Compound & System & Functional & Remark & Result \\
\hline
(0001) face of beta-Si3N4 carrying 6.0 NH2 sites and 6.0 NH sites per nm² & band of the N-H stretch of weakly hydrogen-bonded NH bonded to two Si (one mode per cell) at the reacting site after the step N-H* + Ru(EtCp)(dmpd) → N-Ru(EtCp)* + Hdmpd (dmpd = 2,4-dimethylpentadienyl), cell area 1.5 nm² & r2SCAN+rVV10 & the product may have lower forms & mean internuclear distance r of the bonds taking part in the stretch 1.020 Å; axial component of the bond's Cartesian interatomic force constant 38.3 eV/Å²; length of the H···N hydrogen bond 2.26 Å \\
amorphous InGaZnO4 with 6.9 OH per nm² & band of the O-H stretch of hydrogen-bonded OH bonded to Ga and In (one mode per cell) at the reacting site after the step O-H* + AlMe3 → O-AlMe2* + CH4, 1.2 nm² cell & GGA-PBEsol & one small patch, and a learned potential made the glass; the product may have lower forms & mean internuclear distance r of the bonds taking part in the stretch 0.996 Å \\
amorphous SiO2 slab bearing 4.1 OH per square nanometer of surface & band of the symmetric C-H stretch of CH3 bonded to Si (2 modes per cell) at the reacting site after the step O-H* + SiMe3(NC4H8) → O-SiMe2(NC4H8)* + CH4, cell area 1.5 nm² & r2SCAN+rVV10 & one small patch, and a learned potential made the glass; the product may have lower forms & mean internuclear distance r of the bonds taking part in the stretch 1.094 Å; axial component of the bond's Cartesian interatomic force constant 30.1 eV/Å² \\
Ru(0001), with a quarter layer of O in hcp hollows (2×2) & band of the C-C stretch of CH bonded to two C and Pt (mixed with the bend of CH bonded to two C and Pt; the 3rd highest in wavenumber of 4 such; one mode per cell) at the reacting site after the step Pt(MeCp)Me3 → C9H15Pt* + H* (Pt(MeCp)Me3 dissociates at a C-H bond of the ring's methyl), 1.0 nm² cell & GGA-PBEsol & the product may have lower forms & mean internuclear distance r of the bonds taking part in the stretch 1.457 Å \\
H/Ge(110) (H-capped everywhere but the reacting site) & band of the symmetric B-H stretch of BH2 bonded to two Ge (one mode per cell) at the reacting site after the step B2H6(g) → BH3* + BH3(g) (at two bonded surface atoms (bare Ge and bare Ge)), cell area 1.4 nm² & rev-vdW-DF2 & the product may have lower forms & mean internuclear distance r of the bonds taking part in the stretch 1.202 Å \\
clean Mo(110) & band of the symmetric Mo-N stretch of NH bonded to C and two Mo (mixed with the skeletal bend at C bonded to two C, Mo and N; one mode per cell) at the reacting site after the step aniline → NHPh* + H* (aniline dissociates at a bond to H), cell area 1.1 nm² & r2SCAN+rVV10 & the product may have lower forms & mean internuclear distance r of the bonds taking part in the stretch 2.234 Å; axial component of the bond's Cartesian interatomic force constant 5.7 eV/Å²; contrib. of named motion to band 52 % \\
H/Si(110) (H-capped everywhere but the reacting site) & band of the Si-H stretch of SiH bonded to three Si (one mode per cell) at the reacting site after the step Cl* + H* → HCl(g) (at two top atoms that face each other across a trough (Ge-Cl and Ge-H)), cell area 1.3 nm² & GGA-PBEsol & the product may have lower forms & mean internuclear distance r of the bonds taking part in the stretch 1.508 Å \\
hydroxylated m-HfO2(-111) with 2.3 terminal and 2.3 bridging OH groups per nm² & band of the Hf-O stretch of OH bonded to Hf (one mode per cell) at the reacting site before the step O-H* + SiH3(NSi2H6) → O-SiH3* + disilazane, cell area 1.3 nm² & GGA-PBEsol & - & mean internuclear distance r of the bonds taking part in the stretch 2.049 Å \\
amorphous Al2O3 slab bearing 7.2 OH per square nanometer of surface & band of the Al-O stretch of OH bonded to Al (one mode per cell) at the reacting site before the step O-H* + SiMe3(NMe2) → O-SiMe3* + HNMe2, cell area 1.1 nm² & r2SCAN+rVV10 & one small patch, and a learned potential made the glass & mean internuclear distance r of the bonds taking part in the stretch 1.716 Å; axial component of the bond's Cartesian interatomic force constant 21.6 eV/Å² \\